DFT results

Compound & Space group & System & Method & Remark & Energy relative to the P3m1 ordering with 20% unlike pairs [meV atom⁻¹] \\
\hline
Zn$_{4}$MgO$_{5}$ & No. 186 & - & PBE+D3(BJ) & doubtful: it includes the strain energy of another functional's geometry & 0.106 \\
Zn$_{2}$CdMgO$_{4}$ & No. 156 & ordered P3m1 structure with 40% unlike-atom pairs & MACE-MPA-0 (machine-learned potential) & - & -3.666 \\